Calculated properties

At the DFT (PBEsol) level, the (110) facet of ZnPt5Co4 (P4/mmm, no. 123) (7.6 Å film) shows a work function φ of 5.2 eV.
According to DFT (r2SCAN), CrLaCl5F (I4mm, no. 107) (remark: doubtful) has a me* of 1.04 m_e.